β-tin telluride, (001) face, 6.3 Å film / rSCAN / E_vac − E_VBM 3.9 eV
In2GaN3 (space group P3m1), Zn dopant on an In site (Zn(In)) (site 1 of 2), 1 in 8 / LDA (remark: doubtful) / total spin moment ms of the cell 0.000 μ_B / highest spin magnetic moment among all atomic sites 0.000 μ_B
barite-type KO4Cl, (001) face, 3.6 Å film / PBE / calculated smallest direct gap 5.937 eV [experiment: bulk KO4Cl (Pnma): band gap = 6.0 eV (approximate value)]
CuGaSTe (space group Pm), atomically thin sheet, 1 layer / LDA / average DOS within approximately ±0.2 eV of the Fermi level 0.431 states/eV per atom